First-principles data

crystal  space group  case  functional  remark  result
tetragonal YAlSbAsO8  I-4m2  lattice parameters set to YScSbAsO8 values  r2SCAN  without LO-TO splitting  top zone-centre optical mode 895 cm⁻¹
hexagonal ordered EuAg3Al0.5Ga1.5  P-6m2  -  r2SCAN  -  net magnetization 1.2 μB per atom
rhombohedral CdZn6O7  R3m  -  PBEsol  -  stiffness matrix element C44 25.78 GPa; VRH Poisson's ratio 0.386; longitudinal wave speed cL in a polycrystal 5.523 km s⁻¹; polycrystalline shear wave velocity 2.382 km s⁻¹; elastic Debye temperature θD 347.1 K
cubic TaRuAs  F-43m  -  PET-OMat-S (machine-learned potential)  -  K0 179 GPa
rhombohedral Co2NiSn4  R-3m  -  r2SCAN  -  density of states within about 0.2 eV of the Fermi energy 0.584 states/eV per atom
tetragonal CuGa3Bi2Te2  P-4m2  -  B1WC  doubtful: the run may have ended in a false, metastable or unconverged electronic or spin state  calculated minimum vertical band gap 0.429 eV
trigonal ordered HgSe0.5Te0.5  P3m1  pressurized to 0.5 GPa  Stillinger-Weber (force field)  without LO-TO splitting  top zone-centre optical mode 211 cm⁻¹
CsKPdCl4  Pmmm  -  PET-MAD-S 1.6 (machine-learned potential)  -  Hill-averaged shear modulus GH 7.74 GPa; Young's modulus (Voigt–Reuss–Hill average) 19.57 GPa; VRH Poisson's ratio 0.264; longitudinal wave speed cL in a polycrystal 2.834 km s⁻¹; polycrystalline shear wave velocity 1.604 km s⁻¹; elastic Debye temperature θD 165.3 K
In3GaTe2S2  Cm  -  r²SCAN+D3(BJ)  -  formation energy -0.6 eV atom⁻¹
triclinic Mn2AsPSe8  P-1  -  LDA  -  volume per atom 20 A^3/atom
monoclinic PbAg2SiSTe3  Cm  -  r2SCAN  -  hole effective mass mh* harmonically averaged over directions 0.436 m₀
tetragonal V2S  P4/nmm  -  HSE03+SOC  -  calculated band gap 0.0 eV